DFT results

a single Fe adatom at a B step (with a triangular microfacet) of Ru(0001) was studied in transition-state theory on r2SCAN+rVV10 with PBEsol's prefactor (remark: this method missed its lab check on barriers; the program warned about an electronic state; the slab's magnetism may be an artefact), where its Γ_hop per path on the terrace at 25 °C equals 2.3e+08 s⁻¹, its Γ_hop per path on the terrace at 100 °C equals 1.5e+09 s⁻¹, its Γ_hop per path on the terrace at 250 °C equals 1.4e+10 s⁻¹ and its Γ_hop per path on the terrace at 400 °C equals 4.5e+10 s⁻¹.